Calculated properties

When KHgF3 [Pnma] is calculated with r2SCAN, the bulk modulus is 53 GPa. When tetragonal BaRuSi [No. 129] is calculated with r2SCAN, the bulk modulus is 24 GPa. We ran r2SCAN on tetragonal EuRu<sub>2</sub>As<sub>2</sub> [No. 139] and found that its bulk modulus is 81 GPa. We ran r2SCAN on Ta2VO4 [Pnnm] and found that its bulk modulus is 191 GPa. When RbNaCrO4 [P3] is calculated with r2SCAN, the bulk modulus is 34 GPa. When trigonal BaZn<sub>2</sub>As<sub>2</sub> [No. 164] is calculated with r2SCAN+rVV10, the bulk modulus is 60 GPa. When orthorhombic samarium cobalt oxide is calculated with PBE, the bulk modulus is 187 GPa. We ran r2SCAN+rVV10 on trigonal RbNa<sub>3</sub>Pt<sub>2</sub>C<sub>4</sub> [No. 164] and found that its bulk modulus is 50 GPa.